DFT results

Q: What does MACE-MPA-0 (machine-learned potential) give for TaNbAsP in Imm2 (pressurized to 7.5 GPa)?
A: The average volume per atom is 16 Å3/atom.

Q: What does PBEsol+D3 give for NaBeSb in P6₃/mmc (biaxial ε_∥ = -2.4%, (0001) plane)?
A: The calculated direct band gap is 1.539 eV.

Q: What does LDA give for Mg₃Zn₃S₅Se in P3m1 (remark: doubtful: it includes the strain energy of another functional's geometry)?
A: The ΔH_f is -1.2 eV per atom.

Q: What does PBE give for GeO2 in I-4m2?
A: The theoretical density is 3.260 g/cm^3, the length of lattice vector a is 9.127 Å and the lattice constant c is 5.119 Å.
Experiment gives GeO2 (amorphous) a density of 3600 kg/m³.